[GGA-PBE] GeSnV (010) surface (space group Fdd2), thickness t = 11.2 Å: calculated bandgap energy = 0.0 eV
[r²SCAN] zirconium carbosulfide MAX phase, P atom occupying a C lattice site (P_C), 1-in-8 replacement: length of lattice vector a = 3.468 angstrom, c = 12.22 angstrom, average bond length at the dopant site (6 nearest neighbors) = 2.493 angstrom, volume change per atom = 2.493 %
[PBE0] ordered Sc0.5In0.5N (space group R-3m), neutral In vacancy (V_In), supercell of 28 atoms (remark: doubtful: the moment doesn't fit the electron count, so bands are partly filled on this k-mesh): calculated max. energy gap near EF = 2.859 eV, calculated highest occupied to lowest unoccupied eigenvalue gap = 0.000 eV, total magnetic moment per cell = 1.25 μ_B, maximum spin magnetic moment on a single atom = 0.179 μ_B
[HSE06@PBE] CGe2Si5 (100) surface (space group I-4), thickness t = 13.2 Å: calculated minimum direct band gap = 0.927 eV
[GGA-PBE] ZrO2 (space group P42/nmc), (100) surface, 3.6 Å film: ionization energy = 6.2 eV
[GGA-PBE] Ga6TaY (100) surface (space group I4mm), thickness t = 6.0 Å: mean nearest-neighbour distance = 2.800 angstrom, film thickness measured between the outermost atomic centers = 4.615 angstrom, closest atom–atom distance = 2.653 angstrom
[WC] ordered Sc0.5In0.125Ga0.25Al0.125N (space group Cm): harmonic mean of the directional hole effective masses = 0.614 m₀, mixing enthalpy with respect to Cm Sc4In3AlN8 and Cm Sc4Ga3AlN8 = 5.566 meV/atom
[GGA-PBE] cobalt aluminide, slab cut parallel to the (110) plane, ca. 8 Å thick, outermost aluminum exchanged for titanium: electronic density of states near the Fermi level (within about 0.2 eV) = 0.898 states/eV per atom